- B₄NP₂Sb (P3m1, #156): RPA@r2SCAN E_form 0.10 eV/atom
- AuAs₃O₈ (C2/m, #12): AM05 (remark: doubtful: it relaxed to a cell whose proportions differ from the given one's by over 8%) E_form -0.73 eV/atom
- Sc2ZnIn (P4/mmm): PBEsol E_form -0.45 eV/atom
- TaAgAl (I4mm): WC E_form -0.07 eV/atom
- K₂CdZnP₂ (P6̄m2, #187): HSE06 E_form -0.42 eV/atom
- MgCdZn₂Se₄ (I4̄2m, #121): LDA (remark: doubtful: it includes the strain energy of another functional's geometry) E_form -0.74 eV/atom
- LaCu₅F₈ (I4̄m2, #119): PBEsol E_form -1.77 eV/atom
- yttrium(III) telluride (Y₂Te₃) (R3̄c, #167): PET-MAD-S 1.6 (machine-learned potential) E_form -1.68 eV/atom
- Ag₄In (C2/m, #12): LDA (remark: doubtful: it includes the strain energy of another functional's geometry) E_form -0.03 eV/atom
- CsRbH2Br4 (I422): PBEsol+D3 E_form -1.30 eV/atom
- Cd₃MgSSe₃ (Pm, #6): LDA E_form -0.76 eV/atom
- LaY₂Tl₃S₃TeSe₂ (Cm, #8): MACE-MPA-0 (machine-learned potential) E_form -1.41 eV/atom
- CaPbCl₂I₂ (P1̄, #2): LDA (remark: doubtful: it includes the strain energy of another functional's geometry) E_form -1.69 eV/atom
- IrCuAl₄ (C2/m, #12): PBEsol E_form -0.39 eV/atom
- vaterite calcium carbonate (Ama2 model): r2SCAN E_form -2.41 eV/atom [experiment: CaCO3 (calcite, R-3c): formation enthalpy = -1206.9 kJ/mol, or -2.5017 eV/atom]
- aluminum phosphate (AlPO₄) (Cmmm, #65): PBEsol E_form -2.47 eV/atom [experiment: AlPO4 (berlinite, P3121): formation enthalpy = -1733.4 kJ/mol, or -2.9942 eV/atom (298.15 K)]
- TiVMoSnS₈ (P2/m, #10): HSE06+D3(BJ) E_form -0.92 eV/atom
- Ca2Pt3Ag (R-3m): HSE06 E_form -0.81 eV/atom
- Mg2Zn4S3Se3 (P2/m): r2SCAN E_form -0.89 eV/atom
- Ag2ZnSiS2Te2 (C2): vdW-DF-C09 E_form -0.29 eV/atom
- MgAuZn₂ (P4/mmm, #123): PBEsol E_form -0.25 eV/atom
- InSc₂AlSb₄ (R3m, #160): SevenNet-0 (machine-learned potential) E_form -0.30 eV/atom
- PtNO2F6 (Cmmm): optPBE-vdW E_form -1.06 eV/atom
- Hf2Mn2Al3 (P6/mmm): LDA (remark: not the ground state) E_form -0.06 eV/atom
- Mg₃ZnO₄ (Cmmm, #65): PBEsol E_form -2.47 eV/atom
- Sc₆CoO₁₂ (R3̄, #148): HSE06 E_form -2.93 eV/atom
- Zn₂SSe (Cm, #8): rev-vdW-DF2 E_form -0.81 eV/atom
- HfNbGe₂ (R3̄m, #166): optB88-vdW E_form -0.35 eV/atom
- Lu₃ScN₂O₃ (Cm, #8): PBEsol E_form -2.65 eV/atom
- ScYAlN3 (P-3m1): PET-OMAD-S (machine-learned potential) E_form -1.64 eV/atom
- ScAuCu (Cmcm, #63): r2SCAN+rVV10 E_form -0.56 eV/atom
- NaAuZn2Sn (I4mm): SevenNet-l3i5 (machine-learned potential) E_form -0.20 eV/atom